Computed values

[detailed balance with unit sticking on optB88-vdW//rev-vdW-DF2] NO adsorbed on the Al-terminated RuAl(100) surface (remark: the same calculation in rev-vdW-DF2 missed its lab check on binding energies): desorption rate constant at 200 °C, log10(k/s⁻¹) = -18.6, desorption rate constant at 300 °C, log10(k/s⁻¹) = -12.4, desorption rate constant at 400 °C, log10(k/s⁻¹) = -8.0
[detailed balance with unit sticking on rev-vdW-DF2] atomic F adsorbed on Ni-terminated δ-Ni2Si(100) (axes b < a < c) (remark: this method missed its lab check on binding energies): desorption rate constant at 200 °C, log10(k/s⁻¹) = -35.3, desorption rate constant at 300 °C, log10(k/s⁻¹) = -26.7, desorption rate constant at 400 °C, log10(k/s⁻¹) = -20.6
[detailed balance with unit sticking on rev-vdW-DF2] WOBr3_ads on tungsten (110) (remark: this method missed its lab check on binding energies; a bond is so stretched that an adsorbate may be little more than its pieces; some starts fell apart, so it may be short-lived): desorption rate constant at 200 °C, log10(k/s⁻¹) = -36.8, desorption rate constant at 300 °C, log10(k/s⁻¹) = -27.1, desorption rate constant at 400 °C, log10(k/s⁻¹) = -20.2
[detailed balance with unit sticking on rev-vdW-DF2] Hacac adsorbed on Si-terminated CoSi2(111), Hacac: acetylacetone (enol) (remark: this method missed its lab check on binding energies): desorption rate constant at 200 °C, log10(k/s⁻¹) = 10.3, desorption rate constant at 300 °C, log10(k/s⁻¹) = 11.8, desorption rate constant at 400 °C, log10(k/s⁻¹) = 12.8
[detailed balance with unit sticking on r2SCAN+rVV10//rev-vdW-DF2] SiClI3 adsorbate on the Si termination of TiSi(210) (axis convention b < c < a) (remark: the same calculation in rev-vdW-DF2 missed its lab check on binding energies; an adsorbate has partly split; some starts fell apart, so it may be short-lived): desorption rate constant at 200 °C, log10(k/s⁻¹) = -5.5, desorption rate constant at 300 °C, log10(k/s⁻¹) = -1.7, desorption rate constant at 400 °C, log10(k/s⁻¹) = 1.0
[detailed balance with unit sticking on r2SCAN+rVV10//rev-vdW-DF2] CHCCHCHCHO_ads on molybdenum (110) (remark: the same calculation in rev-vdW-DF2 missed its lab check on binding energies): desorption rate constant at 200 °C, log10(k/s⁻¹) = -51.8, desorption rate constant at 300 °C, log10(k/s⁻¹) = -39.1, desorption rate constant at 400 °C, log10(k/s⁻¹) = -30.3
[detailed balance with unit sticking on RPBE//rev-vdW-DF2] adsorbed SiH3CH2CHCH2 on Ni/Si-terminated NiSi(111) (remark: the same calculation in rev-vdW-DF2 missed its lab check on binding energies; some starts fell apart, so it may be short-lived): desorption rate constant at 200 °C, log10(k/s⁻¹) = 11.3, desorption rate constant at 300 °C, log10(k/s⁻¹) = 12.6, desorption rate constant at 400 °C, log10(k/s⁻¹) = 13.4
[detailed balance with unit sticking on optB88-vdW//rev-vdW-DF2] C2H4/θ-CuAl2(001) (Al-terminated) (remark: the same calculation in rev-vdW-DF2 missed its lab check on binding energies): desorption rate constant at 200 °C, log10(k/s⁻¹) = 4.0, desorption rate constant at 300 °C, log10(k/s⁻¹) = 6.2, desorption rate constant at 400 °C, log10(k/s⁻¹) = 7.7
[detailed balance with unit sticking on r2SCAN+rVV10//rev-vdW-DF2] cyclo[CH2CH2CH2CHCH] on the Si termination of PtSi(011) (axis setting b < a < c) (remark: the same calculation in rev-vdW-DF2 missed its lab check on binding energies): desorption rate constant at 200 °C, log10(k/s⁻¹) = -4.2, desorption rate constant at 300 °C, log10(k/s⁻¹) = -0.3, desorption rate constant at 400 °C, log10(k/s⁻¹) = 2.4
[detailed balance with unit sticking on optB88-vdW//rev-vdW-DF2] WO2Cl2 surface species on an WSi2(112) slab (tetragonal, Si-terminated) (remark: the same calculation in rev-vdW-DF2 missed its lab check on binding energies): desorption rate constant at 200 °C, log10(k/s⁻¹) = -12.8, desorption rate constant at 300 °C, log10(k/s⁻¹) = -7.4, desorption rate constant at 400 °C, log10(k/s⁻¹) = -3.7
[detailed balance with unit sticking on RPBE//rev-vdW-DF2] adsorbed N2H4 on Hf/N-terminated HfN(100) (remark: the same calculation in rev-vdW-DF2 missed its lab check on binding energies; the program warned about an electronic state): desorption rate constant at 200 °C, log10(k/s⁻¹) = 11.4, desorption rate constant at 300 °C, log10(k/s⁻¹) = 12.4, desorption rate constant at 400 °C, log10(k/s⁻¹) = 13.0
[detailed balance with unit sticking on r2SCAN+rVV10//rev-vdW-DF2] HCN_ads on rhodium (111) (remark: the same calculation in rev-vdW-DF2 missed its lab check on binding energies; the slab's lower magnetic state isn't used): desorption rate constant at 200 °C, log10(k/s⁻¹) = -1.9, desorption rate constant at 300 °C, log10(k/s⁻¹) = 1.4, desorption rate constant at 400 °C, log10(k/s⁻¹) = 3.6
[detailed balance with unit sticking on r2SCAN+rVV10//rev-vdW-DF2] Hacac/Cu(111) adsorption system, Hacac: acetylacetone (enol) (remark: the same calculation in rev-vdW-DF2 missed its lab check on binding energies): desorption rate constant at 200 °C, log10(k/s⁻¹) = 8.3, desorption rate constant at 300 °C, log10(k/s⁻¹) = 9.6, desorption rate constant at 400 °C, log10(k/s⁻¹) = 10.6
[detailed balance with unit sticking on optB88-vdW//rev-vdW-DF2] atomic Cl adsorbed on Si-terminated C54-TiSi2(111) (remark: the same calculation in rev-vdW-DF2 missed its lab check on binding energies): desorption rate constant at 200 °C, log10(k/s⁻¹) = -20.1, desorption rate constant at 300 °C, log10(k/s⁻¹) = -14.1, desorption rate constant at 400 °C, log10(k/s⁻¹) = -10.0
[detailed balance with unit sticking on optB88-vdW//rev-vdW-DF2] Al(C2H5)2I adsorbed on Al-terminated Al3Ta(110) (remark: the same calculation in rev-vdW-DF2 missed its lab check on binding energies; some starts fell apart, so it may be short-lived): desorption rate constant at 200 °C, log10(k/s⁻¹) = 0.2, desorption rate constant at 300 °C, log10(k/s⁻¹) = 3.4, desorption rate constant at 400 °C, log10(k/s⁻¹) = 5.6
[detailed balance with unit sticking on RPBE//rev-vdW-DF2] Al(CH3)ClI on Al-terminated γ-TiAl(110) (remark: the same calculation in rev-vdW-DF2 missed its lab check on binding energies; some starts fell apart, so it may be short-lived): desorption rate constant at 200 °C, log10(k/s⁻¹) = 7.9, desorption rate constant at 300 °C, log10(k/s⁻¹) = 9.5, desorption rate constant at 400 °C, log10(k/s⁻¹) = 10.7
[detailed balance with unit sticking on r2SCAN+rVV10//rev-vdW-DF2] Hacac/Ir(211) adsorption system, Hacac: acetylacetone (enol) (remark: the same calculation in rev-vdW-DF2 missed its lab check on binding energies): desorption rate constant at 200 °C, log10(k/s⁻¹) = -9.8, desorption rate constant at 300 °C, log10(k/s⁻¹) = -4.8, desorption rate constant at 400 °C, log10(k/s⁻¹) = -1.4
[detailed balance with unit sticking on RPBE//rev-vdW-DF2] cyclo[C(CH2)CHCHCHCH] adsorbed on Ru(0001) (remark: the same calculation in rev-vdW-DF2 missed its lab check on binding energies): desorption rate constant at 200 °C, log10(k/s⁻¹) = -3.1, desorption rate constant at 300 °C, log10(k/s⁻¹) = 0.6, desorption rate constant at 400 °C, log10(k/s⁻¹) = 3.2
[detailed balance with unit sticking on rev-vdW-DF2] adsorbed Al(CH2CHCH2)Cl2 on Al/Ni-terminated NiAl(110) (remark: this method missed its lab check on binding energies): desorption rate constant at 200 °C, log10(k/s⁻¹) = -1.1, desorption rate constant at 300 °C, log10(k/s⁻¹) = 2.3, desorption rate constant at 400 °C, log10(k/s⁻¹) = 4.6
[detailed balance with unit sticking on rev-vdW-DF2] SiCl3N(CH3)2 adsorbed on Si-terminated Mo5Si3(110) (remark: this method missed its lab check on binding energies): desorption rate constant at 200 °C, log10(k/s⁻¹) = 11.9, desorption rate constant at 300 °C, log10(k/s⁻¹) = 12.8, desorption rate constant at 400 °C, log10(k/s⁻¹) = 13.4
[detailed balance with unit sticking on optB88-vdW//rev-vdW-DF2] adsorbed C2H6 on N/Ti-terminated TiN(100) (remark: the same calculation in rev-vdW-DF2 missed its lab check on binding energies): desorption rate constant at 200 °C, log10(k/s⁻¹) = 11.2, desorption rate constant at 300 °C, log10(k/s⁻¹) = 11.6, desorption rate constant at 400 °C, log10(k/s⁻¹) = 11.9
[detailed balance with unit sticking on RPBE//rev-vdW-DF2] atomic F adsorbate/CoAl(110) (mixed Al/Co termination) (remark: the same calculation in rev-vdW-DF2 missed its lab check on binding energies): desorption rate constant at 200 °C, log10(k/s⁻¹) = -29.8, desorption rate constant at 300 °C, log10(k/s⁻¹) = -22.1, desorption rate constant at 400 °C, log10(k/s⁻¹) = -16.7
[detailed balance with unit sticking on RPBE//rev-vdW-DF2] Al(C2H5)Cl2 adsorbed on the Al-terminated Al3Ti(110) surface (remark: the same calculation in rev-vdW-DF2 missed its lab check on binding energies): desorption rate constant at 200 °C, log10(k/s⁻¹) = 9.0, desorption rate constant at 300 °C, log10(k/s⁻¹) = 10.5, desorption rate constant at 400 °C, log10(k/s⁻¹) = 11.5
[detailed balance with unit sticking on optB88-vdW//rev-vdW-DF2] MoH2Cp2 adsorbed on Si-terminated tetragonal MoSi2(112) (remark: the same calculation in rev-vdW-DF2 missed its lab check on binding energies; some starts fell apart, so it may be short-lived): desorption rate constant at 200 °C, log10(k/s⁻¹) = 3.2, desorption rate constant at 300 °C, log10(k/s⁻¹) = 5.6, desorption rate constant at 400 °C, log10(k/s⁻¹) = 7.3